BaFePtP2 (F222) by PBEsol => density of states within about 0.4 eV of the Fermi energy 0.657 states/eV per atom, highest spin moment of any atom 1.497 Bohr magnetons
ScAg2O4 (I41/a), ε_[001] = -0.75%, uniaxial by r2SCAN (remark: doubtful: the average over energy may be far from the value at the Fermi level itself, and can even change the other way) => density of states within about 0.4 eV of the Fermi energy 0.503 states/eV per atom
In3Al2B2N7 (I4mm), at 6 GPa by AM05 => density of states within about 0.4 eV of the Fermi energy 0.107 states/eV per atom
Ti3Rh6SnPb2 (Immm), constrained to the Ti3Rh6SnGe2 lattice by r2SCAN => density of states within about 0.4 eV of the Fermi energy 0.480 states/eV per atom
NbWMn4 (P-3m1) by vdW-DF3-opt1 (remark: doubtful: the average over energy may be far from the value at the Fermi level itself, and can even change the other way) => density of states within about 0.4 eV of the Fermi energy 1.387 states/eV per atom
Ru3Ir3Co (Cm), spin spiral, turn angle 120° by r2SCAN => density of states within about 0.4 eV of the Fermi energy 1.034 states/eV per atom, highest spin moment of any atom 1.698 Bohr magnetons
NbTe2 (P63/mmc), ε_biax = +1% in the (0001) plane by rev-vdW-DF2 => density of states within about 0.4 eV of the Fermi energy 0.668 states/eV per atom, strain energy Es 1.842 meV/atom, mean in-plane stress σ∥ (positive = tensile) 1.241 GPa
SrMnNiGe2 (C2) by PBEsol => density of states within about 0.4 eV of the Fermi energy 0.659 states/eV per atom, degree of spin polarisation around EF -11.40 %, highest spin moment of any atom 2.224 Bohr magnetons
NbNi2Al8 (Immm), +1.5% biaxial strain in the (100) plane by r2SCAN (remark: doubtful: the average over energy may be far from the value at the Fermi level itself, and can even change the other way) => density of states within about 0.4 eV of the Fermi energy 0.294 states/eV per atom
CaSn2Zn3O6 (P4mm) by rev-vdW-DF2 => density of states within about 0.4 eV of the Fermi energy 0.045 states/eV per atom
SbTeSe4 (C2/c), ε_biax = -0.75% in the (001) plane by rev-vdW-DF2 => density of states within about 0.4 eV of the Fermi energy 0.365 states/eV per atom, strain energy Es 0.801 meV/atom, mean in-plane stress σ∥ (positive = tensile) -0.612 GPa
Ni4AgPdSn8 (C2/m), ε_biax = -2% in the (001) plane by HSE06 => density of states within about 0.4 eV of the Fermi energy 0.267 states/eV per atom, strain energy Es 8.923 meV/atom, mean in-plane stress σ∥ (positive = tensile) -3.653 GPa